HSE06 run on orthorhombic CaPtH4 (100) surface (space group Immm, #71), t_film = 7.7 Å finished: distance between the film's outermost nuclei = 6.307 Å, shortest distance between two atoms = 1.633 Å
PBEsol run on orthorhombic Mg4TeS3 (space group Amm2, #38) finished: formation energy = -1.21 eV per atom
vdW-DF2 run on tetragonal Hf3Ge2 (space group P4/mbm, #127), Pd_Ge defect, 1/12 substitution (remark: doubtful: it includes the strain energy of another functional's geometry) finished: substitution energy = 0.34 eV
LDA run on monoclinic In3AlP2SbAs (space group Cm, #8) finished: volume = 26.2 Å³ per atom
rev-vdW-DF2 run on monoclinic MnNiSe2S2 (space group Cm, #8) finished: volume = 17.5 Å³ per atom
HSE06 run on Nb3Mo2 (space group I4/mmm), neutral Nb vacancy (14-fold site), 25-atom cell, Mo-rich (remark: doubtful: it includes the strain energy of another functional's geometry) finished: formation energy = 4.27 eV
r2SCAN run on AgHg2TlS4 (space group I-42m), Cd substituting for Hg, 1 in 8 finished: substitution energy = -1.16 eV
MS1 run on Zn3CdSi4As8 (space group C2) (remark: doubtful: it includes the strain energy of another functional's geometry) finished: energy of mixing from ZnSiAs2 and CdSiAs2 in the I-42d structure = 8.869 meV/atom
r2SCAN run on tetragonal CaY3Si8 (space group P-4m2, #115), neutral V_Y defect (site 2 of 2), 48-atom cell, chemical potentials of the pure elements (remark: doubtful) finished: formation energy = 3.14 eV
HSE06 run on beta-silver aluminate, As_Al defect, 1/8 substitution finished: calculated widest gap near the Fermi level = 2.062 eV, calculated gap between filled and empty levels = 2.062 eV [expt.: undoped AgAlO2 (orthorhombic β, Pna21): band gap = 2.95 eV]
PBEsol run on PtGaSi, (101) film, film thickness ~10 Å, plane indexed on the ordered lattice, Sn replacing the outermost Ga atoms finished: work function = 4.45 eV
HSE06 run on tetragonal La2AgSn2 (100) surface (space group P4/mbm, #127), t_film = 11.4 Å (remark: doubtful: it includes the strain energy of another functional's geometry) finished: surface energy = 0.95 J/m²
HSE06 run on monoclinic Ca2W2N5 (001) surface (space group C2/m, #12), t_film = 11.4 Å finished: work function = 2.61 eV
HISS run on Pt2SSe3, neutral Pt_Se defect (site 1 of 2) in a sheet, 24 atoms per supercell (remark: doubtful) finished: ionization potential = 6.57 eV
r2SCAN+rVV10 run on TaMoS2Se2 (space group Pmc21), sheet, 1 layer finished: density of states within about 0.2 eV of the Fermi level = 0.449 states/eV per atom
HSE06 run on Nb4CrN5 (space group I4/m), (100) surface, 10.3 Å film finished: net magnetic moment = 0.26 μB per atom